Calculated properties

Task: estimate the r²SCAN result for CaGeP in P4/nmm, tetragonal (remark: metallic, and in good metals electrons carry most of the heat).
Answer: K/G 2.09, longitudinal elastic wave velocity (v_l) 4.99 km/s, shear-wave speed c_s 2.70 km/s, mean sound speed 3.01 km/s, θ_Debye 316 K and minimum lattice thermal conductivity 0.72 W/m·K

Q: What does r²SCAN+rVV10 give for In5Se6 in C2/m, monoclinic (remark: metallic, and in good metals electrons carry most of the heat)?
A: The K/G is 1.92, the longitudinal elastic wave velocity (v_l) is 3.71 km/s, the shear-wave speed c_s is 2.06 km/s, the mean sound speed is 2.29 km/s, the θ_Debye is 233 K and the minimum lattice thermal conductivity is 0.51 W/m·K.

Task: estimate the r²SCAN result for Y2CoNi3Si4 in P-4m2, tetragonal (remark: metallic, and in good metals electrons carry most of the heat).
Answer: K/G 1.79, longitudinal elastic wave velocity (v_l) 6.57 km/s, shear-wave speed c_s 3.72 km/s, mean sound speed 4.13 km/s, θ_Debye 503 K and minimum lattice thermal conductivity 1.3 W/m·K

Task: estimate the r²SCAN result for Gd3Co2Ge4 in C2/m, monoclinic (remark: metallic, and in good metals electrons carry most of the heat).
Answer: K/G 1.63, longitudinal elastic wave velocity (v_l) 4.51 km/s, shear-wave speed c_s 2.62 km/s, mean sound speed 2.91 km/s, θ_Debye 323 K and minimum lattice thermal conductivity 0.76 W/m·K